Compound  Symmetry  Case  Theory  Remark  Work function [eV]  measured
TiGeSi  C2/c  (001) surface, 6.5 Å film  GGA-PBE  -  3.9  -
Pb2CGe  R3m  (11-20) surface, 6.1 Å film  GGA-PBEsol  -  3.4  -
In₂Sn  -  (001)-oriented slab, film thickness ca. 7 Å, Miller indices {110} in the underlying tetragonal lattice, Mg substitution at the outermost In positions  GGA-PBEsol  -  3.9  -
palladium (Pd)  -  (10-10)-oriented slab, thickness of about 14 Å, with substitution of the outermost Pd by Ru  r²SCAN  doubtful  4.7  -
TaMo(100) surface  Cmmm  8.0 Å thin film  GGA-PBEsol  -  4.0  -
GeSb2Te4  -  Ga substituting for Ge in a sheet, 1 in 4  HSE  -  4.7  -
LaIn₃(111) surface  Pm-3m  8.1 Å thin film  revPBE  -  3.4  -
HfBiZn(110) surface  P4/mmm  4.6 Å thin film  r²SCAN  doubtful: the cells may differ in a second way, such as a distortion that only some of them made, so their differences needn't come from the stated change  4.6  -
HfZrN₂(110) surface  P4/mmm  4.6 Å thin film  GGA-PBE  -  2.8  -
CoAl  R-3m  (10-10) surface, 4.6 Å film  GGA-PBE  -  4.0  -
NiCu4  C2/m  (001) surface, 5.4 Å film  r2SCAN+rVV10  -  4.5  -
WMo2  P-3m1  (10-10) surface, 15.3 Å film  r²SCAN  -  4.1  -
TaNb₂C₃(001) surface  I4/mmm  6.7 Å thin film  r²SCAN  -  3.4  -
IrCuAl2  P63mc  (10-10) surface, 10.8 Å film  GGA-PBE  -  4.2  -
B27 iron monoboride(001) surface  -  7.9 Å thin film  GGA-PBEsol  -  4.8  FeB (Pnma): work function 3.6 eV
TlIn(11-20) surface  R-3m  7.0 Å thin film  GGA-PBE  -  3.7  -
In₂SbBi(010) surface  P2₁/m  9.7 Å thin film  GGA-PBEsol  -  4.1  -
Mo4Se7S  -  neutral Mo vacancy (next to 6 Se) in a sheet, 36-atom cell  GGA-PBE  doubtful  4.9  -
WMoSi₄  -  (100)-oriented slab, film thickness ca. 8 Å, Miller indices {001} in the underlying tetragonal lattice, Ge substitution at the outermost Si positions  GGA-PBE  -  4.4  -
CdMnSSe(11-20) surface  R3m  5.7 Å thin film  LDA  not the ground state  4.5  -
PtPb₄(001) surface  Ccce  10.0 Å thin film  GGA-PBEsol  -  4.0  -
NiAs-type PtSn(10-10) surface  -  14.3 Å thin film  optB88-vdW  -  4.3  -
NiCuAl3  P3m1  (11-20) surface, 6.1 Å film  LDA  -  4.7  -
IrCoCdSi(110) surface  P4mm  4.0 Å thin film  r²SCAN  -  4.6  -
NiAs-type palladium monoantimonide(10-10) surface  -  10.7 Å thin film  GGA-PBE  -  4.5  -
gold (Au)  -  (001) surface, 4.1 Å thin film  optB88-vdW  -  5.6  work function 5.47 eV (fcc, single crystal, (001) face)
titanium disulphide (TiS₂)  P-3m1  2D form, layer count 2  PBE+D3(BJ)  -  5.8  -
FeB-type HfSi  Pnma  (100) surface, 10.3 Å film  GGA-PBE  -  2.8  -
hexagonal molybdenum monophosphide(11-20) surface  -  6.4 Å thin film  GGA-PBE  -  4.5  -
Si2CGe  Pmn21  (110) surface, 9.2 Å film  GGA-PBEsol  -  4.4  -
Fe₂CoNi(110) surface  P4/mmm  6.0 Å thin film  BLYP  -  4.4  -
TiTaGe₂Si₂(110) surface  F222  6.3 Å thin film  GGA-PBEsol  -  4.7  -